We ran DFT-r2SCAN on Y2Co3Al (space group P6_3/mmc) and found that its Drude plasma frequency is 2.55 eV, its rms band velocity at the Fermi level is 2.67 ×10⁵ m/s, its electrical resistivity times electron MFP is 24.5 ×10⁻¹⁶ Ω m², its minimum plasma frequency is 1.97 eV, its largest intraband plasma frequency is 3.43 eV and its ρ × λ (best axis) is 16.4 ×10⁻¹⁶ Ω m². We ran r2SCAN+U+rVV10 on Rb3CrCl7 (space group P4/mbm) and found that its Drude plasma frequency is 0.73 eV, its rms band velocity at the Fermi level is 0.86 ×10⁵ m/s, its electrical resistivity times electron MFP is 91.6 ×10⁻¹⁶ Ω m², its minimum plasma frequency is 0.66 eV, its largest intraband plasma frequency is 0.85 eV and its ρ × λ (best axis) is 69.6 ×10⁻¹⁶ Ω m². We ran DFT-r2SCAN on LaNiRhGaSn (space group P4/nmm) and found that its Drude plasma frequency is 3.77 eV, its rms band velocity at the Fermi level is 3.63 ×10⁵ m/s, its electrical resistivity times electron MFP is 13.4 ×10⁻¹⁶ Ω m², its minimum plasma frequency is 2.95 eV, its largest intraband plasma frequency is 4.12 eV and its ρ × λ (best axis) is 11.3 ×10⁻¹⁶ Ω m². When Cu2ZrTe3 (space group C2/m) is calculated with r2SCAN+rVV10, the Drude plasma frequency is 0.33 eV, the rms band velocity at the Fermi level is 2.17 ×10⁵ m/s, the minimum plasma frequency is 0.19 eV, the largest intraband plasma frequency is 0.49 eV and the ρ × λ (best axis) is 549 ×10⁻¹⁶ Ω m². We ran DFT-r2SCAN on Sr3LaAg4 (space group P4/mmm) and found that its Drude plasma frequency is 4.28 eV, its rms band velocity at the Fermi level is 4.93 ×10⁵ m/s, its electrical resistivity times electron MFP is 14.2 ×10⁻¹⁶ Ω m², its minimum plasma frequency is 3.86 eV, its largest intraband plasma frequency is 4.47 eV and its ρ × λ (best axis) is 12.7 ×10⁻¹⁶ Ω m². We ran r2SCAN+U on Pu2BrCl4 (space group R-3m) and found that its Drude plasma frequency is 0.44 eV, its rms band velocity at the Fermi level is 0.40 ×10⁵ m/s, its electrical resistivity times electron MFP is 107 ×10⁻¹⁶ Ω m², its minimum plasma frequency is 0.33 eV, its largest intraband plasma frequency is 0.61 eV and its ρ × λ (best axis) is 56.9 ×10⁻¹⁶ Ω m². When HfNb2Ir (space group F-43m) is calculated with DFT-r2SCAN, the Drude plasma frequency is 4.97 eV, the rms band velocity at the Fermi level is 4.56 ×10⁵ m/s and the electrical resistivity times electron MFP is 10.6 ×10⁻¹⁶ Ω m². We ran DFT-r2SCAN on Nb5Si4 (space group P4_12_12) and found that its Drude plasma frequency is 2.63 eV, its rms band velocity at the Fermi level is 2.71 ×10⁵ m/s, its electrical resistivity times electron MFP is 20.7 ×10⁻¹⁶ Ω m², its minimum plasma frequency is 2.08 eV, its largest intraband plasma frequency is 2.87 eV and its ρ × λ (best axis) is 18.0 ×10⁻¹⁶ Ω m². We ran DFT-r2SCAN on BaCu4Al2 (space group I4/mcm) and found that its Drude plasma frequency is 4.07 eV, its rms band velocity at the Fermi level is 4.70 ×10⁵ m/s, its electrical resistivity times electron MFP is 15.4 ×10⁻¹⁶ Ω m², its minimum plasma frequency is 3.72 eV, its largest intraband plasma frequency is 4.70 eV and its ρ × λ (best axis) is 11.5 ×10⁻¹⁶ Ω m². We ran DFT-r2SCAN on Rh2AgSn (space group Fm-3m) and found that its Drude plasma frequency is 5.10 eV, its rms band velocity at the Fermi level is 6.06 ×10⁵ m/s and its electrical resistivity times electron MFP is 14.6 ×10⁻¹⁶ Ω m². When Lu3Ru2Ge3 (space group Cmcm) is calculated with DFT-r2SCAN, the Drude plasma frequency is 2.30 eV, the rms band velocity at the Fermi level is 3.40 ×10⁵ m/s, the electrical resistivity times electron MFP is 33.3 ×10⁻¹⁶ Ω m², the minimum plasma frequency is 1.71 eV, the largest intraband plasma frequency is 2.98 eV and the ρ × λ (best axis) is 21.0 ×10⁻¹⁶ Ω m². When ScNi2Zn (space group Fm-3m) is calculated with DFT-r2SCAN, the Drude plasma frequency is 6.14 eV, the rms band velocity at the Fermi level is 5.37 ×10⁵ m/s and the electrical resistivity times electron MFP is 7.25 ×10⁻¹⁶ Ω m². We ran DFT-r2SCAN on Sr2Rh5Zn5 (space group Pmmm) and found that its Drude plasma frequency is 3.77 eV, its rms band velocity at the Fermi level is 4.79 ×10⁵ m/s, its electrical resistivity times electron MFP is 18.2 ×10⁻¹⁶ Ω m², its minimum plasma frequency is 2.90 eV, its largest intraband plasma frequency is 4.95 eV and its ρ × λ (best axis) is 11.6 ×10⁻¹⁶ Ω m². When HfCrMn (space group Pm) is calculated with DFT-r2SCAN, the Drude plasma frequency is 2.33 eV, the rms band velocity at the Fermi level is 2.29 ×10⁵ m/s, the electrical resistivity times electron MFP is 21.7 ×10⁻¹⁶ Ω m², the minimum plasma frequency is 1.76 eV, the largest intraband plasma frequency is 3.08 eV and the ρ × λ (best axis) is 12.7 ×10⁻¹⁶ Ω m². When Y2NbCo2 (space group Immm) is calculated with DFT-r2SCAN, the Drude plasma frequency is 2.73 eV, the rms band velocity at the Fermi level is 2.74 ×10⁵ m/s, the electrical resistivity times electron MFP is 19.9 ×10⁻¹⁶ Ω m², the minimum plasma frequency is 1.87 eV, the largest intraband plasma frequency is 3.62 eV and the ρ × λ (best axis) is 12.0 ×10⁻¹⁶ Ω m². We ran DFT-r2SCAN on W2Mo (space group C2/m) and found that its Drude plasma frequency is 7.16 eV, its rms band velocity at the Fermi level is 8.45 ×10⁵ m/s, its electrical resistivity times electron MFP is 8.60 ×10⁻¹⁶ Ω m², its minimum plasma frequency is 7.00 eV, its largest intraband plasma frequency is 7.31 eV and its ρ × λ (best axis) is 8.15 ×10⁻¹⁶ Ω m².